Crystal & Symmetry & Case & Functional & Remark & Result \\
\hline
Ti$_{2}$GaC MAX phase & - & substitutional Tl on the Ga site (Tl$_{Ga}$), 1 in 8 & LDA & doubtful: it includes the strain energy of another functional's geometry & substitution energy 0.73 eV \\
(10-11) Tl$_{2}$CrF$_{6}$ surface & P-3m1 & 10.4 Å film & r²SCAN+rVV10 & - & valence band maximum below the vacuum level 7.13 eV \\
Heusler FeCo$_{2}$Ga & - & substitutional Zr on the Ga site (Zr$_{Ga}$), 1 in 8 & PBEsol & - & lattice parameter a 5.681 Å; mean dopant-site bond length (CN = 8) 2.513 Å; atomic volume change ΔΩ/Ω$_{0}$ 2.359 % \\
SrMg$_{6}$Al$_{2}$ & P4/mmm & neutral Mg-site vacancy (V$_{Mg}$) (site 2 of 3), 72-atom cell, from the pure elements & MS-B86bl & doubtful: it includes the strain energy of another functional's geometry & formation energy E$_{f}$ 0.85 eV \\
(100) Pb$_{3}$CdS$_{4}$ surface & Imm2 & 4.1 Å film & SG4 & - & calculated band gap 2.22 eV \\
(100) Ga$_{5}$NAs$_{4}$ surface & Imm2 & 5.8 Å film & r2SCAN & - & valence band maximum below the vacuum level 5.30 eV \\
KEuPdO$_{3}$ & C2/m & substitutional Hf on the Eu site (Hf$_{Eu}$), 1 in 6 & PET-OMat-S+D3(BJ) (machine-learned potential) & - & substitution energy -2.18 eV \\
CuGeO$_{3}$ & C2/m & freestanding sheet, 2 layers & HSE06+D3 & not the ground state & cleavage energy 0.32 J/m^2 \\
Hf4AlGe7 & C2 & Si substituting for Al, 1 in 4 & r²SCAN+SOC & - & DOS near E$_{F}$ (about ±0.4 eV) 0.202 states/eV per atom \\
Y4In2O & P21/m & - & GAM & - & DOS near E$_{F}$ (about ±0.4 eV) 0.798 states/eV per atom \\
Ba$_{5}$Ge$_{2}$Bi & Fmmm & substitutional As on the Ge site (As$_{Ge}$), 1 in 8 & PET-OMat-S (machine-learned potential) & - & substitution energy -1.11 eV \\
MoIrO$_{6}$ & P4/mnc & substitutional Os on the Ir site (Os$_{Ir}$), 1 in 4 & PBEsol & doubtful & substitution energy -2.41 eV \\
TiNiSnS$_{3}$ & P2$_{1}$/m & - & r²SCAN+rVV10 & - & calculated band gap 0.00 eV \\
PdNiGe$_{2}$ & P2$_{1}$/m & substitutional Ga on the Ge site (Ga$_{Ge}$) (8-fold site), 25% Ga & HSE06 & - & DOS near E$_{F}$ (about ±0.4 eV) 0.220 states/eV per atom \\
CaZn$_{2}$P$_{2}$ & P-3m1 & substitutional Ge on the P site (Ge$_{P}$), 1 in 12 & r2SCAN & - & lattice parameter a 4.021 Å; cell parameter along the c axis 6.845 Å; mean dopant-site bond length (CN = 4) 2.477 Å; atomic volume change ΔΩ/Ω$_{0}$ 0.713 % \\
ordered Sn$_{0.2}$Ge$_{0.8}$S$_{0.2}$Se$_{0.8}$ & R3m & - & PBEsol & - & calculated maximum gap around the Fermi energy 0.251 eV; calculated E$_{gap}$ (HOMO-LUMO) 0.251 eV \\
CuC$_{3}$NH$_{4}$I & P-1 & freestanding sheet, 2 layers & HISS & - & valence band maximum below the vacuum level 5.49 eV \\
(100) BaHAt surface & P4/nmm & 11.8 Å film & HSE06 & - & calculated band gap 3.63 eV \\
SrAgZnSi2 & I-4m2 & (100) surface, 4.3 Å film & r2SCAN & - & mean distance to the closest neighbouring atom 2.586 Å; z$_{max}$ − z$_{min}$ of the slab's atomic positions 2.656 Å; shortest interatomic distance d$_{min}$ 2.350 Å \\
AgAl$_{3}$As$_{2}$Te$_{2}$ & P-4m2 & - & PBEsol & doubtful & directionally averaged hole effective mass (harmonic mean) 0.644 m_0 \\
TiNbMoS$_{6}$ & - & freestanding sheet & SCAN & doubtful: the average over energy may be far from the value at the Fermi level itself, and can even change the other way & DOS near E$_{F}$ (about ±0.4 eV) 0.599 states/eV per atom \\
Pb$_{5}$SnS$_{5}$Te & P3m1 & neutral Sn antisite on the Pb site (Sn$_{Pb}$) (site 5 of 5), 36-atom cell & HSE06 & - & calculated maximum gap around the Fermi energy 0.315 eV; calculated E$_{gap}$ (HOMO-LUMO) 0.315 eV \\
Ti4NbRu5 & P4/mmm & (110) surface, 4.3 Å film & HSE06 & doubtful: it includes the strain energy of another functional's geometry & surface formation energy 2.65 J/m^2 \\
ordered Mg$_{0.125}$Zn$_{0.875}$O & C2/m & substitutional Cd on the Zn site (Cd$_{Zn}$) (site 1 of 4), 1 in 21 & HSE06 & - & calculated maximum gap around the Fermi energy 2.830 eV; calculated E$_{gap}$ (HOMO-LUMO) 2.830 eV \\
(10-10) BaTlSb surface & P6$_{3}$mc & 12.6 Å film & PBEsol+D3 & - & calculated band gap 0.34 eV \\
ZnCrAlS$_{4}$ & Imma & neutral Cr antisite on the Al site (Cr$_{Al}$), 28-atom cell, from the pure elements & HSE06 & doubtful: it includes the strain energy of another functional's geometry & formation energy E$_{f}$ 0.35 eV \\
(110) Sc$_{4}$Zr surface & I4/m & 15.2 Å film & N12 & - & vacuum work function 2.77 eV \\
WPd$_{5}$Cu$_{4}$ & P4/mmm & - & r2SCAN & - & lattice parameter a 2.802 Å; cell parameter along the c axis 17.32 Å \\
CsSr2O6I & R3 & - & PBEsol & - & relative permittivity ε$_{r}$ (electronic contribution, averaged over directions) 3.320; long-wavelength index of refraction (isotropic average) 1.822; refractive index difference n$_{e}$ − n$_{o}$ -0.047 \\
Lu$_{4}$Zr$_{3}$O$_{12}$ & P-1 & neutral O-site vacancy (V$_{O}$) (site 6 of 6), 38-atom cell, from the pure elements & r²SCAN+D3(BJ)-ATM & doubtful: it includes the strain energy of another functional's geometry & formation energy E$_{f}$ 6.96 eV \\
UPd5Al2 & I4/mmm & Sn substituting for Al, 12.5% Sn & r2SCAN & - & DOS near E$_{F}$ (about ±0.4 eV) 0.566 states/eV per atom; spin polarization around the Fermi energy 57.33 %; total magnetization of the cell 9.535 Bohr magnetons; maximum atom-resolved spin moment 2.405 Bohr magnetons \\
(0001) IrRh$_{3}$Cu$_{3}$ surface & P6$_{3}$/m & 6.5 Å film & HSE06 & - & DOS near E$_{F}$ (about ±0.2 eV) 0.656 states/eV per atom \\